Calculated properties

a-InGaZnO₄ at a low density of 4.75 g/cm³, In atom (neighbours O at 1.99, 2.05, 2.09 and 2.11 Å; nearest metal In at 3.21 Å; 3.85 Å from the defect) at interstitial H (charge +1; as a hydroxyl; nearest metals Ga at 2.4 Å, In at 2.7 Å, Ga at 3.3 Å, Zn at 3.5 Å and Ga at 3.7 Å) by HSE06 on r2SCAN geometries (remark: such values missed their lab check, which had only other elements; a learned potential made the glass) => quadrupole coupling C_Q of ¹¹⁵In -339 MHz, field-gradient asymmetry η 0.70
a-In₂O₃, In atom (bonded to 5 O at 2.09 to 2.26 Å), defect-free, quenched sample 4 by r2SCAN with semicore states (remark: such values missed their lab check, which had only other elements; a learned potential made the glass) => quadrupole coupling C_Q of ¹¹⁵In 169 MHz
amorphous InGaZnO_x (In/Ga/Zn molar ratio 2/1/1), In atom (neighbours O at 2.06, 2.09, 2.12 and 2.30 Å; H at 1.85 Å; nearest metal Ga at 3.11 Å; 1.85 Å from the defect) at an O vacancy holding two H (charge 0; as two H on metals; the missing O was bonded to 4 In; nearest metals In at 1.9 Å, In at 2.4 Å, In at 2.6 Å, In at 3.5 Å and In at 3.6 Å) by LAK on r2SCAN geometries (remark: such values missed their lab check, which had only other elements; a learned potential made the glass; includes a lasting rearrangement of the glass) => quadrupole coupling C_Q of ¹¹⁵In -114 MHz, field-gradient asymmetry η 0.89
amorphous InGaZnO_x (In/Ga/Zn molar ratio 4/2/3), In atom (bonded to 6 O; 3.45 Å from the defect) at interstitial H (charge -1; as H on metal; nearest metals Zn at 1.6 Å, In at 1.9 Å, In at 2.4 Å, In at 3.1 Å and In at 3.2 Å) by LAK on r2SCAN geometries (remark: such values missed their lab check, which had only other elements; a learned potential made the glass; usually not the lowest form at this charge; includes a lasting rearrangement of the glass) => quadrupole coupling C_Q of ¹¹⁵In -125 MHz